DFT results

Formula	Symmetry	Case	Method	Remark	Result
cubic In2 La1	Fd-3m	-	PBEsol	-	electron-phonon coupling constant λ 0.719; electrons' mean free path at 300 K 4.587 nm
orthorhombic Al1 Mo1 W1	Fmm2	cell parameters taken from TiWAl	PBEsol	-	electron-phonon coupling constant λ 0.900; electrons' mean free path at 300 K 3.299 nm
cubic C1 Ti2	Fd-3m	-	r2SCAN	-	electron-phonon coupling constant λ 0.173; electrons' mean free path at 300 K 9.335 nm
orthorhombic Al1 Nb1 Ru1	Cmcm	-	r2SCAN	-	electron-phonon coupling constant λ 0.702; electrons' mean free path at 300 K 4.452 nm
orthorhombic Mo2 Nb1	Cmmm	cell parameters taken from WMo2	PBEsol	-	electron-phonon coupling constant λ 0.280; electrons' mean free path at 300 K 17.53 nm
orthorhombic Al2 Cu3 Y1	Cmmm	-	r2SCAN	-	electron-phonon coupling constant λ 0.295; electrons' mean free path at 300 K 11.56 nm
orthorhombic Al2 Ti1	Cmcm	cell parameters taken from MoAl2	PBEsol	-	electron-phonon coupling constant λ 0.291; electrons' mean free path at 300 K 7.001 nm
Ta3Mo	Cmmm	-	PBEsol	-	electron-phonon coupling constant λ 0.617; electrons' mean free path at 300 K 5.522 nm
cubic Zn6 Zr1	Fm-3m	-	r2SCAN	-	electron-phonon coupling constant λ 1.407; electrons' mean free path at 300 K 2.187 nm
CsCl-type RhZn	-	cell parameters taken from RhAl	PBEsol	-	electron-phonon coupling constant λ 0.193; electrons' mean free path at 300 K 16.36 nm
tetragonal Al3 Au1 Ru2	P4/mmm	-	r2SCAN	doubtful	electron-phonon coupling constant λ 0.173
ZrVWSi6	Fmm2	-	r2SCAN	-	electron-phonon coupling constant λ 0.348; electrons' mean free path at 300 K 8.331 nm
cubic Mo1 V1 W2	F-43m	-	r2SCAN	-	electron-phonon coupling constant λ 0.205; electrons' mean free path at 300 K 20.87 nm
orthorhombic Ga1 Ge1 Sr2	Amm2	-	r2SCAN	doubtful	electron-phonon coupling constant λ 0.270; electrons' mean free path at 300 K 5.913 nm
orthorhombic As1 Mo1 P1 Ta1	Imm2	cell parameters taken from TaNbAsP	PBEsol	-	electron-phonon coupling constant λ 0.312; electrons' mean free path at 300 K 7.750 nm
orthorhombic Pd1 Y1	Cmcm	-	r2SCAN	-	electron-phonon coupling constant λ 0.290; electrons' mean free path at 300 K 8.623 nm
MoZn	P21/m	-	PBEsol	-	electron-phonon coupling constant λ 0.338; electrons' mean free path at 300 K 8.188 nm
EuGe2-type BaSi2	-	biaxial ε_∥ = -2.25%, (11-20) plane	PBEsol	doubtful: two programs disagree under PBEsol	electron-phonon coupling constant λ 0.484
trigonal C6 Si4 Ta1 Ti1	P3m1	biaxial ε_∥ = -1.2%, (10-10) plane	PBEsol	doubtful	electron-phonon coupling constant λ 0.574; electrons' mean free path at 300 K 2.838 nm
orthorhombic B3 Nb2	Imm2	cell parameters taken from W2B3	PBEsol	-	electron-phonon coupling constant λ 0.489; electrons' mean free path at 300 K 5.348 nm
orthorhombic C1 N1 Nb1 Ta1	Pmn2_1	-	r2SCAN	-	electron-phonon coupling constant λ 0.520; electrons' mean free path at 300 K 5.476 nm
orthorhombic Mo7 Nb1	Cmmm	-	r2SCAN	-	electron-phonon coupling constant λ 0.336; electrons' mean free path at 300 K 15.46 nm
orthorhombic B2 Nb1 Sc1	Amm2	-	r2SCAN	-	electron-phonon coupling constant λ 0.485; electrons' mean free path at 300 K 3.939 nm
orthorhombic ordered Hf0.5Ti0.5N	Pmma	cell parameters taken from HfMoN2	r2SCAN	-	electron-phonon coupling constant λ 0.690; electrons' mean free path at 300 K 3.516 nm
orthorhombic C1 N2 Nb1 W2	Imm2	-	r2SCAN	-	electron-phonon coupling constant λ 0.435; electrons' mean free path at 300 K 6.429 nm
orthorhombic C3 Ta1 Ti2	Immm	-	PBEsol	-	electron-phonon coupling constant λ 0.431; electrons' mean free path at 300 K 8.058 nm
monoclinic Ca1 La1 N4	C2	cell parameters taken from SrLaN4	r2SCAN	-	electron-phonon coupling constant λ 0.550; electrons' mean free path at 300 K 4.018 nm
cubic Ag1 Cu1 In1 Y1	F-43m	-	r2SCAN	-	electron-phonon coupling constant λ 0.401; electrons' mean free path at 300 K 8.258 nm
orthorhombic Al7 Cu1	Pmmm	-	r2SCAN	-	electron-phonon coupling constant λ 0.420; electrons' mean free path at 300 K 17.17 nm
Ag2In	Cmcm	-	r2SCAN	-	electron-phonon coupling constant λ 0.332; electrons' mean free path at 300 K 16.76 nm
Ca2ScO3	Immm	-	r2SCAN	-	electron-phonon coupling constant λ 0.353; electrons' mean free path at 300 K 6.915 nm
orthorhombic Al1 Ga2 Ir2 Ti3 Zn1	Amm2	-	r2SCAN	-	electron-phonon coupling constant λ 0.699; electrons' mean free path at 300 K 2.410 nm